γ-InSe (R3m) doped with As on 3.12% of the Se sites (5.3×10²⁰ cm⁻³), bulk layered material, dopants in the neutral charge state, periodically repeated, on the site beside 3 In below the midplane of its layer (along z), pristine-host r2SCAN+rVV10 cell, 3m point symmetry, without SOC | HSE06 on r²SCAN+rVV10 geometries (remark: this method missed its lab check; another form is close in energy, and other methods may prefer it) | theoretical change in E_g on adding as many holes to the undoped host in jellium: -0.032 eV | increase in the optical gap ΔE_g,opt (undoped host, equal hole density in jellium): 0.604 eV | m*_h,opt of the undoped host at matched carrier density with jellium compensation: 0.517 m_0 | unscreened intraband plasma energy ħω_p of the undoped host cell charged with an equal number of holes in jellium: 1.19 eV
NH3-assisted hydrolysis of the Ge–Ge bond in the germanium cluster model GeH(OH)2-GeH3 in aqueous solution, 1 M etchant, 3 more waters treated explicitly, associative channel | r²SCAN-D4/SMD//B3LYP-D4 (remark: this method missed its lab check; in ωB97M-V/SMD it lies below a neighboring minimum, so is no barrier from that side) | Gibbs free energy of the first transition state (Ge-O bond formation and H transfer) relative to the separated reactants at 25 °C: 43.9 kJ mol⁻¹
rearranged form of amorphous InGaZnO4 with OH, then modified (added HCl: 3.4 per nm²), recoil ejection of Cl from the surface, kick along the outward normal to the Cl atom, which has 1 Cl-Zn bond to the surface and is outermost, 1.16 nm² cell at 0 K, one trajectory after a recoil of 5.656 eV | r²SCAN molecular dynamics (remark: the fragment may still share charge with the slab where its flight was stopped; a learned potential made the glass) | magnetic moment from the spin density inside the Cl's atomic spheres at a simulation time of 89.8 fs: 0.24 μ_B
amorphous SiO2 slab bearing 4.1 OH per square nanometer of surface, band of the O-H stretch of hydrogen-bonded OH bonded to Si (the 2nd highest in wavenumber of 3 such; one mode per cell) at the reacting site after the step O-H* + SiMe3(NC4H8) → O-SiMe2(NC4H8)* + CH4, in-plane cell area of 1.5 nm² | r²SCAN+rVV10 (remark: such values missed their lab check in r2SCAN+rVV10; one small patch, and a learned potential made the glass; the product may have lower forms; rough for a hydrogen-bonded group) | Morse-estimated fundamental ν_01: 3086 cm^-1
Zn at the coincidence boundary between Ru (0001) and trigonal α-quartz SiO2 (0001) terminated by O, one solute per 0.82 nm² of interface, lattice-matched at 13:4 surface cells with a 13.9° twist, mismatch strain of -0.9% and -0.9% taken up by SiO2 | r2SCAN (remark: not checked against measurements; an idealized interface, with no sites tried inside the SiO2; may depend strongly on the coverage; the fracture surfaces are metastable; the bare oxygen-rich face may have a lower form) | surface segregation energy E_seg^surf relative to substitution in bulk Ru, solute on the Ru fracture surface (negative if bound): -1.33 eV
cleavage of CH2CHCH* into CHCHCH* and H* on Al/Cu-terminated η2-CuAl(001) (setting with b shortest and a longest) | harmonic transition-state theory on rev-vdW-DF2 (remark: this method missed its lab check on barriers) | log10 k_fwd (s⁻¹) at 200 °C: 2.4 | log10 k_fwd (s⁻¹) at 300 °C: 4.2 | log10 k_fwd (s⁻¹) at 400 °C: 5.5 | log10(k_rev/s⁻¹) at 300 °C, per site at unit coverages: 6.1
wurtzite GaN (space group P63mc), Be interstitial (Be_i), trigonal C_3v center, charge q = +2 | RPBE at r²SCAN's lattice | mean Be–N distance (defect Be to 3 N neighbours): 1.686 Å
wurtzite AlN (space group P63mc), Mo on Al's site, charge -1, spin 2, about C1 symmetry, nucleus: Mo with 4 N at 2.11 to 2.18 Å, part of the defect and with the most spin | PBEsol on HSE06 geometries (remark: transition-metal guests' couplings missed their lab check; the orbital term is left out, and may be large) | A_iso(⁹⁵Mo): 32.8 MHz | anisotropic ⁹⁵Mo hyperfine constant b (A∥ = a + 2b): 8.28 MHz
Ru2Al3 (space group I4/mmm), Ru-site Ir (IrRu) | RPBE on r²SCAN geometries (remark: not checked against measurements) | solution energy of Ir relative to bulk Ir and bulk Ru: -0.66 eV
monoclinic HfO2 (space group P21/c), Sn–Sn complex (SnHf–SnHf), q = -1, S = 1/2, approximately C1 symmetry | DD-PBE0 on HSE06 geometries (remark: this charge is never the stable one) | integrated spin density summed over all Hf sites: 0.07 electrons | integrated spin density summed over all O sites: 0.52 electrons | integrated spin density summed over all Sn sites: 0.41 electrons
Al3Ti (space group I4/mmm), Ti randomly substituted for Al, D022 (TiAl3-type), site fraction 3.1 per 100, equivalent to 4% of Al sites, ferromagnetic initial spin configuration | PBEsol (remark: relaxed without spin) | typical Ti–Ti nearest-neighbor distance: 3.32 Å | typical separation of Ti from its nearest Al neighbour: 2.70 Å | typical Al–Al nearest-neighbor distance: 2.70 Å
gaseous Zr(OMe)4(PH3), name: tetramethoxo(phosphine)zirconium | ωB97M-V//ωB97X-D3(BJ) (remark: not checked against measurements) | IE_v: 9.30 eV | IP_ad (cation is a complex of weakly interacting fragments): 7.61 eV